PbSn4S5 (No. 139) by DFT (PBEsol) → ΔEf -0.47 eV/atom